Formula  Symmetry  System  Method  Remark  Result
FeB-type hafnium monosilicide  Pnma, #62  -  rev-vdW-DF2  -  computed band gap 0.00 eV
Hf$_{3}$VO$_{8}$  C2/m, #12  neutral missing oxygen atom (site 1 of 3), 36-atom cell, μ$_{i}$ = μ$_{i}$(pure element)  DFT (r2SCAN)  -  formation enthalpy 4.90 eV
BaGaSbF (101) surface  P4/nmm, #129  8.3-Å-thick slab  r2SCAN+SOC  -  valence band maximum below the vacuum level 3.96 eV
Ti$_{2}$Ag (100) surface  I4/mmm, #139  4.4-Å-thick slab  PBEsol+DMFT  -  largest lasting magnetic moment of any d shell in the paramagnetic regime 0.644 Bohr magnetons; maximum equal-time d-shell moment 1.784 Bohr magnetons; quasiparticle mass renormalisation 1.534
NiSn$_{6}$Bi (110) surface  C2/m, #12  17.1-Å-thick slab  SevenNet-l3i5 (machine-learned potential)  -  surface energy per unit area 0.37 J/m^2
LiCdInTeSe2  P1  -  MACE-MPA-0 (machine-learned potential)  -  G$_{Hill}$ 13.71 GPa; E$_{VRH}$ 35.58 GPa; highest Γ-point phonon frequency of the simulation cell 353.2 1/cm; ΔH$_{mix}$ relative to LiCdInSe$_{3}$ (Cm) and LiCdInTe$_{3}$ (Cm) 0.531 meV/atom; Poisson's ratio (Hill) 0.298; longitudinal acoustic velocity (polycrystalline average) 3.149 km/s
V$_{4}$AlSe$_{8}$ (001) surface  F-43m, #216  5.0-Å-thick slab  DFT (r2SCAN)  -  net spin moment 0.54 Bohr magnetons per atom
SnGe$_{2}$ (110) surface  Imma, #74  d$_{slab}$ = 9.9 Å, hydrogen termination  DFT-PBEsol  -  surface energy referenced to the bulk and molecular H$_{2}$ 0.376 J/m^2
ZrTiCoPd  P4mm  -  DFT-PBEsol  -  bulk modulus B$_{0}$ 169 GPa
Sr$_{2}$NbN$_{3}$ (001) surface  C2/c, #15  6.2-Å-thick slab  sX-LDA  -  computed band gap 2.01 eV
platinous sulfide (PtS)  P4$_{2}$/mmc, #131  rhenium incorporated on the platinum sublattice, substituted fraction x = 1/16  mTASK  doubtful: the cell's symmetry or starting geometry may have kept it from a lower structure  net μ$_{spin}$ per cell 3.006 Bohr magnetons; highest spin moment of any atom 2.597 Bohr magnetons
high-pressure clinoenstatite (MgSiO3)  C2/c  H substituting for O (4-fold site), 1 in 24  r2SCAN+D3(BJ)  -  net μ$_{spin}$ per cell 1 Bohr magnetons; highest spin moment of any atom 0.128 Bohr magnetons
NbW$_{3}$S$_{4}$Te$_{4}$  Pm, #6  selenium incorporated on the sulfur sublattice (site 2 of 4), substituted fraction x = 1/8  rVV10  -  density of states within about 0.4 eV of the Fermi energy 0.427 states/eV per atom
Au5CuSn6  P-31m  (11-20) surface, 11.2 Å film  optPBE-vdW  doubtful: it includes the strain energy of another functional's geometry  surface energy per unit area 0.71 J/m^2
Ca$_{4}$Pt$_{3}$Ag  R-3m, #166  neutral calcium-on-platinum antisite (8-fold site), 32 atoms per supercell  DFT (r2SCAN)  -  density of states within about 0.4 eV of the Fermi energy 0.398 states/eV per atom
VW$_{2}$ (001) surface  I4/mmm, #139  18.5-Å-thick slab  DFT (r2SCAN)  -  density of states within about 0.2 eV of the Fermi energy 0.900 states/eV per atom